Computed values

* Ba2NCl (space group R-3m), (10-11) surface, ending in half a plane of Cl over Ba: r²SCAN+rVV10 tensile surface stress τ averaged over in-plane directions 1.0 N/m
* Zr5Sn3B(11-20) surface (space group P6_3/mcm, hexagonal), top layer Zr, then 2 Sn: DFT (r2SCAN) tensile surface stress τ averaged over in-plane directions 1.6 N/m
* BiCuMgS3 (space group P21/m), (100) surface, ending in S over Mg: DFT (r2SCAN) tensile surface stress τ averaged over in-plane directions -0.1 N/m
* wittichenite (BiCu3S3), (001) surface, top layer Cu, then S: DFT (r2SCAN) tensile surface stress τ averaged over in-plane directions -0.3 N/m
* Gd2TiO5 (space group Pnma), (210) surface, ending in 3 O over O: DFT (r2SCAN) tensile surface stress τ averaged over in-plane directions 1.9 N/m
* Zn3Al5(001) surface (space group P4/mmm, tetragonal), top layer half a plane of Zn, then Zn and Al: DFT (r2SCAN) tensile surface stress τ averaged over in-plane directions -0.2 N/m
* Co3Si (space group P63/mmc), (10-10) surface, ending in CoSi over 2 Co: DFT (r2SCAN) tensile surface stress τ averaged over in-plane directions 1.8 N/m
* TmNiB4 (space group Pbam), (100) surface, ending in B (out of TmNiB2) over B, TmNiB (out of TmNiB2) and B: DFT (r2SCAN) tensile surface stress τ averaged over in-plane directions 0.7 N/m
* LaMgRh(001) surface (space group Pnma, orthorhombic), top layer LaMgRh, then Mg: DFT (r2SCAN) tensile surface stress τ averaged over in-plane directions 0.2 N/m
* Mg3SeS2 (space group Immm), (001) surface, ending in half a plane of MgSe over S: DFT (r2SCAN) tensile surface stress τ averaged over in-plane directions 0.7 N/m
* Co2FeAl(100) surface (space group P4/mmm, tetragonal), top layer half a plane of Co, then FeAl: DFT (r2SCAN) tensile surface stress τ averaged over in-plane directions 1.2 N/m
* UTeS(001) surface (space group Pnma, orthorhombic), top layer Te, then U: DFT (r2SCAN) tensile surface stress τ averaged over in-plane directions -0.4 N/m